First-principles data

RbLiNd2S4 (rubidium lithium neodymium sulfide) (#63)
functional: r2SCAN+rVV10
hole effective mass along [001]: 0.76 m0
a-axis hole effective mass: 2.6 m0
effective mass of holes in the b direction: 5.4 m0

FeP2O7 (#12)
functional: r2SCAN+U
a-axis hole effective mass: 1.6 m0
effective mass of holes in the b direction: 1.8 m0

Rb2Ga2Sb2O7 (#164)
functional: r2SCAN meta-GGA
m* of holes parallel to the (001) plane: 11 m0
hole effective mass along [001]: 2.3 m0

VAsO4 (#52)
functional: r2SCAN meta-GGA
a-axis hole effective mass: 1.8 m0
hole effective mass along [001]: 3.1 m0
effective mass of holes in the b direction: 4.0 m0

Ba3SrPa2O9 (barium strontium protactinium oxide) (#5)
functional: r2SCAN meta-GGA
hole effective mass m_h* at 3° to the [101] axis: 1.4 m0
effective mass of holes in the b direction: 5.0 m0
hole effective mass m_h* at 21° to the [10−1] axis: 5.6 m0

CsZnAcF6 (cesium zinc actinium fluoride) (#74)
functional: r2SCAN meta-GGA
hole effective mass along [001]: 1.5 m0
effective mass of holes in the b direction: 2.5 m0

Na3Ca2RuO6 (sodium calcium ruthenium oxide) (#12)
functional: r2SCAN meta-GGA
valence-band hole effective mass at an angle of 10° to a: 3.0 m0
hole effective mass at 10° from the normal to the ab plane: 8.8 m0
effective mass of holes in the b direction: 26 m0

Ca2FeN2 (calcium iron nitride) (#62)
functional: r2SCAN meta-GGA
a-axis hole effective mass: 0.58 m0
hole effective mass along [001]: 4.3 m0